First-principles data

compound & symmetry & method & bulk elastic modulus [GPa] \\
\hline
Ni$_4$TiSc & #216 & MACE-MPA-0 (machine-learned potential) & 170 \\
TiMo2Ru3 & P4/mmm & PBEsol & 278 \\
Lu$_3$MgO & #221 & HSE06 & 76 \\
In$_2$Si$_2$Te$_3$S$_3$ & #8 & HSE06+D3(BJ) & 37 \\
InPdZr$_2$ & #123 & SevenNet-l3i5 (machine-learned potential) & 78 \\
AlCdRhIr & #216 & HSE06 & 201 \\
AlCuPd$_2$ & #65 & PET-OMat-S (machine-learned potential) & 154 \\
RhTa & #123 & MACE-MPA-0 (machine-learned potential) & 231 \\
RhMg$_2$ & #164 & PET-OMat-S (machine-learned potential) & 80 \\
Al$_3$ZnTi$_2$ & #65 & PBEsol & 115 \\
Al$_6$P$_5$As & #156 & PBEsol & 84 \\
BeMn$_3$Ta$_2$ & #166 & HSE06 & 259 \\